Simulation summary

Q: What does r2SCAN+rVV10 give for In(OH)3 (space group R-3)?
A: The bulk modulus is 84 GPa.
Experiment gives In(OH)3 (Im-3) a bulk modulus of 99 GPa.

Task: estimate the r²SCAN result for Sr₂FeAuS₄ (space group Pmc2₁).
Answer: net magnetic moment 0.00 μB/atom

Q: What does r2SCAN+U+rVV10 give for TiN₂O₆ (space group P2₁)?
A: The density is 2.65 g/cm³ and the energy above competing phases is 157 meV/atom.

Q: What does r²SCAN give for Rh2Sn6Ge (space group P-3m1)?
A: The density is 7.19 g/cm³, the energy above competing phases is 83 meV/atom, the cohesive energy is 4.00 eV/atom and the states at Fermi level is 0.25 per eV per atom.

Task: estimate the r2SCAN+rVV10 result for Ag₃InI₄ (space group Cm) (NSP calculation).
Answer: volume 36.9 Å³/atom

Task: estimate the r2SCAN+U+rVV10 result for NiCo₂SnO₆ (space group Pc).
Answer: largest atomic moment 1.65 μB and magnetisation 0.00 T

Task: estimate the r2SCAN+rVV10 result for Mo₃Bi (space group I4/mmm).
Answer: density 10.31 g/cm³, energy above competing phases 121 meV/atom, cohesive energy 5.02 eV/atom and states at Fermi level 0.25 per eV per atom

Q: What does r²SCAN give for layered hexagonal AlN (space group P6₃/mmc)?
A: The formation energy is -1.52 eV/atom.
In the lab, AlN (P63mc) shows a formation enthalpy of -76.1 kcal/mol, or -1.65 eV/atom (298 K, dissociation pressure).

Task: estimate the r²SCAN result for V₃Mn₃Fe₄Si₂C₂ (space group F4̄3m).
Answer: formation energy -0.28 eV/atom

Task: estimate the r2SCAN+rVV10 result for YScHfSe₅ (space group P3m1).
Answer: net magnetic moment 0.00 μB/atom

Task: estimate the r²SCAN result for SnGeSi₂ (space group R32) (NSP calculation).
Answer: formation energy 0.06 eV/atom

Task: estimate the r²SCAN result for Fe₅Pt₃ (space group I4/mmm).
Answer: largest atomic moment 3.20 μB, magnetisation 1.77 T, size of the spin polarisation at Fermi level 73 % and lead of parallel spins over the best other order 66 meV per magnetic atom